crystal; system; functional; remark; result
CH3* on Al/Ni-terminated NiAl(110) precovered with 6.4 CH/nm²; simulation cell of 0.94 nm² in the surface plane; RPBE//rev-vdW-DF2; "the same calculation in rev-vdW-DF2 missed its lab check on clean surfaces; the layer rearranges into a lower form than its reference"; "ΔE_ads (negative for stable adsorption) -1.13 eV; E_ads − E_ads(clean surface), positive if weaker -0.01 eV"
1-dimethylamino-2-propanol adsorbed on bare Cu(111); molecular adsorbate, areal density 1.14 nm⁻²; rev-vdW-DF2; the same calculation in r2SCAN+rVV10 missed its lab check; binding energy to the surface (negative if bound) -0.78 eV
SiMe3Cl adsorbed on fluorinated monoclinic HfO2(-111), with 18.3 F per nm²; coverage 0.76 per nm², intact; RPBE-D3//r2SCAN+rVV10; "not checked against measurements; the surface is metastable, as it has a lower form; a bond of the surface opens"; binding energy to the surface (negative if bound) -0.98 eV
AlMe2Cl adsorbed on hydroxylated hexagonal La2O3(0001), with 10.0 OH per nm²; coverage 0.83 per nm², intact; r2SCAN+rVV10; "not checked against measurements; one of several forms of this termination; counts from the monomer, though the vapour can be largely dimers; the surface is metastable, as it has a lower form"; binding energy to the surface (negative if bound) -2.82 eV
H2O adsorbed on Ge(111), with one Cl on each top Ge atom; coverage 0.80 per nm², intact; RPBE-D3//r2SCAN+rVV10; not checked against measurements; binding energy to the surface (negative if bound) -0.14 eV
O3 on θ-TaN(0001) capped by one full layer of NH standing in for the next N layer; molecular adsorbate, areal density 1.12 nm⁻²; vdW-DF2; "not checked against measurements; an idealized termination; at best metastable, as a reacted form is lower in r2SCAN+rVV10"; binding energy to the surface (negative if bound) -1.35 eV
NH3(ads) on RuAl(100) with Al termination; -; optB88-vdW//rev-vdW-DF2; the same calculation in rev-vdW-DF2 missed its lab check; ΔE_ads (negative for stable adsorption) -0.92 eV
CF3COOH adsorbed on α-cristobalite SiO2(101) with 4.9 single silanols per nm²; coverage 0.61 per nm², intact; r2SCAN+rVV10; this method missed its lab check; binding energy to the surface (negative if bound) -0.92 eV
ring species cyclo[CH2CH2CH2CHCH] adsorbed on Si-terminated IrSi(011), axes ordered b < a < c; -; RPBE//rev-vdW-DF2; the same calculation in rev-vdW-DF2 missed its lab check; "ΔE_ads (negative for stable adsorption) -0.26 eV; formation energy relative to CH4(g) and H2(g) 5.11 eV"
clean anatase TiO2(101) with adsorbed RuO4; molecular adsorbate, areal density 0.86 nm⁻²; RPA+rSE@PBEsol//r2SCAN+rVV10; not checked against measurements; binding energy to the surface (negative if bound) -0.94 eV
HBr* on the Si-terminated hexagonal MoSi2(10-11) surface; -; RPBE//rev-vdW-DF2; the same calculation in rev-vdW-DF2 missed its lab check; ΔE_ads (negative for stable adsorption) 0.04 eV
SiMe3(NEt2) adsorbed on Ru(0001), with a full layer of H in fcc hollows; molecular adsorbate, areal density 0.99 nm⁻²; vdW-DF2; "not checked against measurements; at best metastable, as a reacted form is lower in r2SCAN+rVV10"; binding energy to the surface (negative if bound) -0.59 eV
adsorbed AlH(CH3)Cl on the Al-terminated γ-TiAl(110) surface; -; r2SCAN+rVV10//rev-vdW-DF2; "the same calculation in rev-vdW-DF2 missed its lab check; the slab's lower magnetic state isn't used"; "ΔE_ads (negative for stable adsorption) -2.00 eV; formation energy ΔEf with respect to solid aluminum and gaseous CH4, HCl and H2 -1.94 eV"
CH3F(ads) on NbSi2(10-12) with Si termination; -; rev-vdW-DF2; this method missed its lab check; "ΔE_ads (negative for stable adsorption) -0.22 eV; formation energy taking CH4(g), HF(g) and H2(g) as reference states 0.89 eV"
TiCl4 adsorbed on the amorphous Al2O3 surface carrying 7.2 OH per square nanometre; molecular adsorbate, areal density 0.90 nm⁻²; rev-vdW-DF2//r2SCAN+rVV10; "not checked against measurements; one small patch, and a learned potential made the glass; the surface is metastable, as it has a lower form"; binding energy to the surface (negative if bound) -1.27 eV
SiCl4 adsorbed on Ru/Si-terminated CsCl-type RuSi(110); -; r2SCAN+rVV10//rev-vdW-DF2; the same calculation in rev-vdW-DF2 missed its lab check; "ΔE_ads (negative for stable adsorption) -0.52 eV; formation energy taking HCl(g), SiH4(g) and H2(g) as reference states -3.85 eV"
InMe3 adsorbed on fluorinated wurtzite ZnO(10-10), with 11.9 F per nm²; molecular adsorbate, areal density 0.75 nm⁻²; RPBE-D3//r2SCAN+rVV10; "not checked against measurements; partly dissociated, with a bond stretched by over 18%; the surface is metastable, as it has a lower form; at best metastable, as a reacted form is lower in r2SCAN+rVV10; a bond of the surface opens"; binding energy to the surface (negative if bound) -1.19 eV
HBr adsorbed on a free monolayer of MoS2; coverage 0.72 per nm², intact; RPBE-D3//r2SCAN+rVV10; not checked against measurements; binding energy to the surface (negative if bound) -0.21 eV
Sc(acac)3 adsorbed on Al/Sc-terminated Al3Sc(111) precovered with 1.5 acac per nm²; 2.03 nm² cell, acac: acetylacetonate; RPBE//rev-vdW-DF2; the same calculation in rev-vdW-DF2 missed its lab check on clean surfaces; "ΔE_ads (negative for stable adsorption) 1.68 eV; E_ads − E_ads(clean surface), positive if weaker 0.96 eV"
CH3CH2CH2CH3 adsorbed on Ir(111); -; r2SCAN+rVV10//rev-vdW-DF2; the same calculation in rev-vdW-DF2 missed its lab check; "ΔE_ads (negative for stable adsorption) -0.70 eV; formation energy relative to CH4(g) and H2(g) 1.51 eV"
HBr adsorbed on silicon (100)-(2×1) terminated with one H per dimer atom; molecular adsorbate, areal density 0.85 nm⁻²; ωB97M-V//r2SCAN+rVV10; not checked against measurements; binding energy to the surface (negative if bound) -0.19 eV
CH3CCH(ads) on CoSi2(111) with Si termination; -; r2SCAN+rVV10//rev-vdW-DF2; the same calculation in rev-vdW-DF2 missed its lab check; "ΔE_ads (negative for stable adsorption) -2.69 eV; formation energy relative to CH4(g) and H2(g) 2.62 eV"
O2/Rh(111); -; rev-vdW-DF2; "this method missed its lab check; some starts fell apart, so it may be short-lived"; "ΔE_ads (negative for stable adsorption) -1.70 eV; formation energy relative to H2O(g) and H2(g) 3.15 eV"
atomic F adsorbed on bare diamond(100), with symmetric dimers (2×1); coverage 0.99 per nm²; RPBE-D3//r2SCAN+rVV10; the same calculation in r2SCAN+rVV10 missed its lab check; "binding energy to the surface (negative if bound) -4.28 eV; ΔE_ads relative to ½ F2(g) -3.31 eV"